HfO2 with an amorphous structure, one Ne atom, at the bottleneck of one simulation cell, centered 1.56 Å from the nearest atom of the unperturbed glass, shortest guest–host contact Ne···O 2.21 Å by PBE0-D3(BJ) on r²SCAN+rVV10 geometries (remark: not checked against measurements; a learned potential made the glass; bonds of the glass change; the gas only turns or shifts at the saddle; a structure isn't fully relaxed) => migration energy Em (deepest site to the peak of the lowest-barrier path across the glass) 2.14 eV
an isolated pair of neutral Sn and Hf atoms, lowest electronic state found, relative to the separate atoms by scalar-relativistic PBE0 (remark: not checked against measurements; lacks spin-orbit coupling, which matters here) => interaction potential at an internuclear distance of 1.8 Å 8.745 eV, interaction potential at an internuclear distance of 2 Å 2.347 eV, interaction potential at an internuclear distance of 2.2 Å -0.597 eV, interaction potential at an internuclear distance of 2.4 Å -1.720 eV
the aqueous cleavage of the Ge-Si bond of Ge(OSiH3)2(SiH3)-SiH3 (a cluster model of SiGe under its native oxide) by HF, 3 further explicit waters, etchant at 1 mol/L, associative path by ωB97M-V/C-PCM//B3LYP-D4 (remark: this method missed its lab check; ωB97M-V's barriers for Ge and SiGe are far above those from measured etch rates) => ΔG‡(25 °C, largest rise from reactants or any earlier minimum) 171.0 kJ/mol, common logarithm of the transition-state theory (TST) rate per bond per second in 1 molar etchant at 25 °C -17.2
intermetallic Ta6Zn7 [No. 166], after r2SCAN structural relaxation by PBEsol + Boltzmann transport with a constant mean free path (remark: the same calculation in r2SCAN missed its lab check) => weak-field ordinary Hall coefficient at 295 K with the magnetic field along the a axis 1.66 ×10⁻¹⁰ m³/C, low-field ordinary RH (295 K, H ∥ c) -25.9 ×10⁻¹⁰ m³/C, ordinary ⟨RH⟩ (295 K, B → 0, orientation average) -7.54 ×10⁻¹⁰ m³/C